First-principles data

When Nb2V3Mo (No. 166) is calculated with r2SCAN, the mean Bader charge on niobium atoms is 0.59 e, the mean Bader charge on vanadium atoms is 0.07 e and the mean Bader charge on molybdenum atoms is -1.40 e.
We ran r²SCAN+U on nickel(II) phosphate (No. 64) and found that its main component Vzz of the EFG tensor at P is 2.21 ×10²¹ V/m² and its P quadrupolar asymmetry parameter ηQ is 0.13.
We ran r2SCAN on LiAu2Zn2 (C2/m) and found that its Au 5d PDOS per atom integrated over occupied states is 9.8, its Au 5d-band center vs. EF (occupied states) is -4.97 eV, its Zn 3d PDOS per atom integrated over occupied states is 10 and its Zn 3d-band center vs. EF (occupied states) is -7.69 eV.
We ran r2SCAN on NaPtF6 (No. 148) and found that its magnitude of the Pt spin magnetic moment with spin-orbit coupling is 0.21 μB and its net spin moment with SOC is 0.52 μB per formula unit.
We ran r2SCAN on LiPO2F2 (C2/c) and found that its effective mass of holes at an angle of 11° to [101] is 13 m0.
When Mn2(SO4)3 (C2/c) is calculated with r²SCAN+U, the volume per atom is 12.5 Å^3/atom.
We ran r2SCAN on YTaON2 (No. 1) and found that its volume per atom is 12.4 Å^3/atom.
We ran r2SCAN on YSc2AuN (No. 123) and found that its reflectance at 450 nm is 39 %, its reflectance at 550 nm is 42 %, its reflectance at 633 nm is 41 % and its reflectance at 650 nm is 41 %.
We ran r²SCAN+U on V2Si2O7 (No. 227) and found that its formation energy from the elements is -2.78 eV atom⁻¹.
When Co2Rh4GaAl (No. 123) is calculated with r2SCAN, the interband ε2 at 3 eV is 18 and the interband ε2 at 5 eV is 6.1.
We ran r2SCAN on PdV4S8 (No. 194) and found that its distance between the nearest vanadium and sulfur atoms is 2.32 angstrom and its distance between the nearest palladium and sulfur atoms is 2.47 angstrom.
When NH4InCl4 (No. 88) is calculated with r²SCAN+rVV10, the mean Bader charge on nitrogen atoms is -1.14 e, the mean Bader charge on hydrogen atoms is 0.49 e, the mean Bader charge on indium atoms is 1.71 e and the mean Bader charge on chlorine atoms is -0.63 e.
We ran r²SCAN+rVV10 on KNa2IrBr6 (R3) and found that its me* (DOS) is 12 m0, its NC (300 K) is 1e+21 cm^-3, its energy separation between the two lowest conduction bands is 0.01 eV, its effective mass of holes is 3.2 m0, its hole density-of-states effective mass is 11 m0 and its effective valence band density of states (300 K) is 8.6e+20 cm^-3.
When Ag5Cl8 (No. 12) is calculated with r²SCAN+rVV10, the computed bandgap is 0.00 eV.
We ran r²SCAN+U shifted to the HSE06 gap on KV(HPO3)2 (Cmc21) and found that its index of refraction along a at a wavelength of 589 nm is 1.71, its refractive index along the b axis at 589 nm is 1.68 and its refractive index along the c axis at 589 nm is 1.63.
When Y6P5Se (No. 12) is calculated with r2SCAN, the ρλ product along the least favorable axis is 37.1 ×10⁻¹⁶ Ω m².